Calculated properties

1. RaCa2As2 (P-3m1), (10-11) surface, 11.2 Å film: PBEsol computed band gap 1.30 eV
2. BaLaNSe (Pca21): sX-LDA computed band gap 1.69 eV
3. SiS2, (010) film, about 12 Å thick, with Se for the outermost S: HISS computed band gap 3.62 eV
4. AgCd2GaO4 (Aem2): HSE06 computed band gap 0.60 eV
5. Ba4FeCuO4F4 (Cmmm): r²SCAN computed band gap 0.00 eV
6. Sc3Pd7 (C2/m), (100)-oriented surface, 14.1 Å slab: HSE12s computed band gap 0.00 eV
7. SrCuCrAs2 (I-4m2), (100)-oriented surface, 4.0 Å slab: HSE06 (remark: doubtful) computed band gap 0.50 eV
8. ScPt2Si (Cmcm), (110)-oriented surface, 10.3 Å slab: LDA computed band gap 0.00 eV
9. TiMo3 (Cmmm), (010)-oriented surface, 11.2 Å slab: HSE06 computed band gap 0.00 eV
10. Nb2Ni2GeSi (Pmc21): r²SCAN computed band gap 0.00 eV
11. Mg2STe (I-42d): r²SCAN computed band gap 3.12 eV
12. ZrTaSn2Se8 (P2/m): HSE06+D3(BJ) computed band gap 0.00 eV
13. MoWFe4Pt6 (I4/mmm): PBEsol+DMFT computed band gap 0.00 eV
14. Cs3GaF6 (R-3), (11-20)-oriented surface, 10.1 Å slab: HISS+SOC (remark: doubtful: the cells may differ in a second way, such as a distortion that only some of them made, so their differences needn't come from the stated change) computed band gap 8.08 eV
15. ScRh4Ga3 (R-3m): optB88-vdW computed band gap 0.00 eV
16. ScCu2Si (Cmcm), (001)-oriented surface, 9.5 Å slab: HSE06 computed band gap 0.00 eV